Computed values

Formula & System & Functional & Remark & Result \\
\hline
amorphous oxide with a metal composition of In:Ga:Zn = 2:3:1 & O atom (bonded to 3 Ga; 3.45 Å from the defect) at interstitial H (charge -1; as a hydroxyl; nearest metals Ga at 2.4 Å, Ga at 2.5 Å, In at 2.6 Å, Ga at 2.7 Å and In at 2.9 Å) & DFT-r2SCAN & such values missed their lab check; a learned potential made the glass; it may ionize in a larger cell; metals trap two of the electrons, and in HSE06 such forms are almost never as stable as charge +1 & quadrupole coupling C_Q of ¹⁷O 4.28 MHz; field-gradient asymmetry η 0.54 \\
amorphous Ga-Zn-O with Ga:Zn = 1:1 & O atom (bonded to 1 Ga and 3 Zn; 3.68 Å from the defect) at an O vacancy (charge +2; the missing O was bonded to 4 Zn; nearest metals Zn at 2.3 Å, Zn at 2.5 Å, Zn at 2.7 Å, Zn at 2.7 Å and Ga at 3.3 Å) & DFT-r2SCAN & such values missed their lab check; a learned potential made the glass & quadrupole coupling C_Q of ¹⁷O -4.26 MHz; field-gradient asymmetry η 0.89 \\
amorphous oxide with a metal composition of In:Ga:Zn = 1:3:6 & O atom (bonded to 4 Zn; 2.71 Å from the defect) at an O vacancy holding two H (charge +2; as one H on metal and a hydroxyl; the missing O was bonded to 3 In and 1 Zn; nearest metals In at 2.2 Å, In at 2.4 Å, Zn at 2.5 Å, In at 3.1 Å and In at 3.2 Å) & LAK on r²SCAN geometries & such values missed their lab check; a learned potential made the glass & quadrupole coupling C_Q of ¹⁷O 2.41 MHz \\
amorphous In-Ga-Zn oxide (In:Ga:Zn = 5:1:3) & O atom (bonded to 2 In and 1 Ga at 1.85 to 2.20 Å), defect-free, quenched sample 5 & r²SCAN with semicore states & such values missed their lab check; a learned potential made the glass & quadrupole coupling C_Q of ¹⁷O 4.34 MHz \\
amorphous In-Zn-O with In:Zn = 2:1 & O atom (bonded to 3 In; 2.93 Å from the defect) at an O vacancy holding one H (charge +1; as H on metal; the missing O was bonded to 2 In and 2 Zn; nearest metals Zn at 1.8 Å, Zn at 2.0 Å, In at 2.1 Å, In at 3.0 Å and In at 3.7 Å) & DFT-r2SCAN & such values missed their lab check; a learned potential made the glass; includes a lasting rearrangement of the glass & quadrupole coupling C_Q of ¹⁷O 4.14 MHz; field-gradient asymmetry η 0.73 \\
amorphous oxide with a metal composition of In:Ga:Zn = 4:1:1 & O atom (bonded to 1 In, 1 Ga and 1 Zn; 3.85 Å from the defect) at an O vacancy (charge +2; the missing O was bonded to 2 In and 1 Ga; nearest metals In at 2.3 Å, Ga at 2.6 Å, In at 2.8 Å, Zn at 3.0 Å and In at 3.8 Å) & HSE06 on r²SCAN geometries & such values missed their lab check; a learned potential made the glass & quadrupole coupling C_Q of ¹⁷O 5.78 MHz \\
amorphous Ga-Zn-O with Ga:Zn = 2:1 & O atom (bonded to 1 Ga and 2 Zn; 3.40 Å from the defect) at an O vacancy with one H 2.6 Å away (charge -1; as H on metal; the missing O was bonded to 3 Ga; the metals nearest to the vacant site are Ga at 1.4 Å, Ga at 1.6 Å, Ga at 2.2 Å, Ga at 3.4 Å and Zn at 3.4 Å) & LAK on r²SCAN geometries & such values missed their lab check; a learned potential made the glass; metals trap two of the electrons & quadrupole coupling C_Q of ¹⁷O -3.72 MHz \\
amorphous oxide with a metal composition of In:Ga:Zn = 3:1:2 & O atom (bonded to 1 In, 1 Ga and 2 Zn; to 1 In and 3 Zn without the defect; 2.79 Å from the defect) at interstitial H (charge +1; as a hydroxyl; nearest metals Ga at 2.3 Å, In at 2.7 Å, In at 2.7 Å, In at 2.9 Å and In at 2.9 Å) & LAK on r²SCAN geometries & such values missed their lab check; a learned potential made the glass; includes a lasting rearrangement of the glass; the sign means little, as η is near 1 & quadrupole coupling C_Q of ¹⁷O -2.90 MHz \\
amorphous Ga-Zn-O with Ga:Zn = 5:1 & O atom (bonded to 3 Ga; 3.01 Å from the defect) at an O vacancy (charge +2; the missing O was bonded to 3 Ga; nearest metals Ga at 1.8 Å, Ga at 2.4 Å, Ga at 2.6 Å, Ga at 2.9 Å and Ga at 3.3 Å) & LAK on r²SCAN geometries & such values missed their lab check; a learned potential made the glass; includes a lasting rearrangement of the glass & quadrupole coupling C_Q of ¹⁷O 6.63 MHz \\
amorphous In-Ga-O with In:Ga = 1:5 & O atom (bonded to 3 Ga; 2.81 Å from the defect) at an O vacancy with one H 2.8 Å away (charge -1; as H on metal; the missing O was bonded to 3 Ga; the metals nearest to the vacant site are Ga at 1.5 Å, Ga at 1.7 Å, Ga at 2.2 Å, Ga at 3.2 Å and Ga at 3.3 Å) & LAK on r²SCAN geometries & such values missed their lab check; a learned potential made the glass; metals trap two of the electrons, and in HSE06 such forms are almost never as stable as charge +1 & quadrupole coupling C_Q of ¹⁷O -3.07 MHz \\
amorphous oxide with a metal composition of In:Ga:Zn = 1:4:1 & O atom (bonded to 1 Ga and 2 Zn; 3.30 Å from the defect) at an O vacancy holding one H (charge +1; as H on metal; the missing O was bonded to 3 Ga and 1 Zn; nearest metals Ga at 1.8 Å, Ga at 2.0 Å, Ga at 2.4 Å, Zn at 2.6 Å and Ga at 3.6 Å) & HSE06 on r²SCAN geometries & such values missed their lab check; a learned potential made the glass & quadrupole coupling C_Q of ¹⁷O 4.70 MHz \\
amorphous In-Zn oxide (In:Zn = 1:5) & O atom (bonded to 4 Zn; 3.01 Å from the defect) at interstitial H (charge -1; as a hydroxyl; nearest metals Zn at 2.3 Å, Zn at 2.5 Å, Zn at 2.5 Å, Zn at 2.5 Å and In at 2.8 Å) & HSE06 on r²SCAN geometries & such values missed their lab check; a learned potential made the glass; it may ionize in a larger cell; metals trap two of the electrons, and in HSE06 such forms are almost never as stable as charge +1; includes a lasting rearrangement of the glass & quadrupole coupling C_Q of ¹⁷O 2.90 MHz \\
amorphous In-Ga oxide (In:Ga = 2:1) & O atom (bonded to 2 In and 1 Ga at 1.81 to 2.28 Å), defect-free, quenched sample 8 & LAK on r²SCAN geometries & such values missed their lab check; a learned potential made the glass & quadrupole coupling C_Q of ¹⁷O 4.70 MHz \\
amorphous In-Ga-Zn oxide (In:Ga:Zn = 2:1:3) & O atom (bonded to 2 In and 1 Zn; 2.95 Å from the defect) at interstitial H (charge -1; as H on metal; nearest metals Zn at 1.7 Å, In at 1.8 Å, Zn at 2.7 Å, Zn at 2.8 Å and Zn at 3.0 Å) & LAK on r²SCAN geometries & such values missed their lab check; a learned potential made the glass; usually not the lowest form at this charge; includes a lasting rearrangement of the glass & quadrupole coupling C_Q of ¹⁷O 3.94 MHz \\
amorphous oxide with a metal composition of In:Ga:Zn = 3:1:1 & O atom (bonded to 4 In; 3.02 Å from the defect) at an O vacancy (charge +2; the missing O was bonded to 1 In, 1 Ga and 1 Zn; nearest metals In at 2.1 Å, Ga at 2.1 Å, Zn at 2.4 Å, In at 3.2 Å and Ga at 3.3 Å) & DFT-r2SCAN & such values missed their lab check; a learned potential made the glass & quadrupole coupling C_Q of ¹⁷O 3.23 MHz; field-gradient asymmetry η 0.87 \\
amorphous In-Ga-O with In:Ga = 1:1 & O atom (bonded to 1 In and 1 Ga; to 1 In and 2 Ga without the defect; 2.92 Å from the defect) at interstitial H (charge -1; as H on metal; nearest metals Ga at 1.5 Å, Ga at 2.6 Å, Ga at 2.9 Å, In at 2.9 Å and Ga at 3.0 Å) & HSE06 on r²SCAN geometries & such values missed their lab check; a learned potential made the glass; usually not the lowest form at this charge; includes a lasting rearrangement of the glass; the sign means little, as η is near 1 & quadrupole coupling C_Q of ¹⁷O 4.85 MHz \\
amorphous In2O3 & O atom (bonded to 4 In; 3.36 Å from the defect) at interstitial H (charge -1; as H on metal; nearest metals In at 2.0 Å, In at 2.1 Å, In at 2.4 Å, In at 2.8 Å and In at 3.3 Å) & LAK on r²SCAN geometries & such values missed their lab check; a learned potential made the glass; usually not the lowest form at this charge; the sign means little, as η is near 1 & quadrupole coupling C_Q of ¹⁷O -1.27 MHz \\
amorphous InGaZnO$_{4}$ quenched at 3 K/ps & O atom (neighbours Ga at 1.90 Å (which has 4 O), Ga at 1.91 Å (4 O), In at 2.31 Å (7 O), In at 2.63 Å (5 O); 2.82 Å from the defect) at an O vacancy holding two H (charge 0; as two H on metals; the missing O was bonded to 2 In and 2 Zn; nearest metals In at 2.0 Å, Zn at 2.0 Å, Zn at 2.2 Å, In at 2.7 Å and Ga at 3.3 Å) & DFT-r2SCAN & such values missed their lab check; a learned potential made the glass; the sign means little, as η is near 1 & quadrupole coupling C_Q of ¹⁷O -3.39 MHz; field-gradient asymmetry η 1 \\
amorphous In-Ga-Zn oxide (In:Ga:Zn = 2:1:1) & O atom (bonded to 2 In, 1 Ga and 1 Zn; 2.94 Å from the defect) at an O vacancy (charge +2; the missing O was bonded to 2 In, 1 Ga and 1 Zn; nearest metals In at 2.1 Å, Ga at 2.4 Å, In at 2.7 Å, Zn at 2.7 Å and In at 3.5 Å) & LAK on r²SCAN geometries & such values missed their lab check; a learned potential made the glass & quadrupole coupling C_Q of ¹⁷O -1.11 MHz \\
amorphous In-Ga-O with In:Ga = 1:2 & O atom (bonded to 1 In and 2 Ga; to 1 In and 3 Ga without the defect; 2.88 Å from the defect) at interstitial H (charge -1; as a hydroxyl; nearest metals Ga at 2.3 Å, In at 2.5 Å, In at 2.5 Å, In at 2.8 Å and Ga at 3.1 Å) & DFT-r2SCAN & such values missed their lab check; a learned potential made the glass; metals trap two of the electrons, and in HSE06 such forms are almost never as stable as charge +1; includes a lasting rearrangement of the glass & quadrupole coupling C_Q of ¹⁷O 4.69 MHz; field-gradient asymmetry η 0.57 \\
amorphous oxide with a metal composition of In:Ga:Zn = 3:2:1 & O atom (bonded to 3 In and 1 Ga; to 3 In without the defect; 3.51 Å from the defect) at an O vacancy (charge 0; the missing O was bonded to 1 In, 1 Ga and 2 Zn; nearest metals Ga at 1.7 Å, Zn at 2.0 Å, In at 2.4 Å, Zn at 2.5 Å and Ga at 3.2 Å) & LAK on r²SCAN geometries & such values missed their lab check; a learned potential made the glass & quadrupole coupling C_Q of ¹⁷O -1.93 MHz \\
amorphous oxide with a metal composition of In:Ga:Zn = 1:1:4 & O atom (bonded to 1 In and 3 Zn; 3.94 Å from the defect) at interstitial H (charge +1; as a hydroxyl; nearest metals Zn at 2.4 Å, Zn at 2.5 Å, Zn at 2.5 Å, Zn at 2.7 Å and In at 3.2 Å) & HSE06 on r²SCAN geometries & such values missed their lab check; a learned potential made the glass & quadrupole coupling C_Q of ¹⁷O -3.51 MHz \\
amorphous oxide with a metal composition of In:Ga:Zn = 2:1:2 & O atom (bonded to 2 In and 1 Zn; 3.76 Å from the defect) at two interstitial H from a split H2 (charge 0; as one H on metal and a hydroxyl; the metals nearest to either H are In at 1.9 Å, Zn at 2.4 Å, Zn at 2.4 Å, Zn at 2.5 Å and Zn at 2.5 Å) & DFT-r2SCAN & such values missed their lab check; a learned potential made the glass & quadrupole coupling C_Q of ¹⁷O 4.95 MHz; field-gradient asymmetry η 0.48 \\
amorphous In-Zn-O with In:Zn = 5:1 & O atom (bonded to 4 In; 2.79 Å from the defect) at an O vacancy (charge 0; the missing O was bonded to 3 In; nearest metals In at 1.5 Å, In at 1.9 Å, In at 2.7 Å, In at 2.8 Å and Zn at 2.9 Å) & DFT-r2SCAN & such values missed their lab check; a learned potential made the glass & quadrupole coupling C_Q of ¹⁷O 2.52 MHz; field-gradient asymmetry η 0.89 \\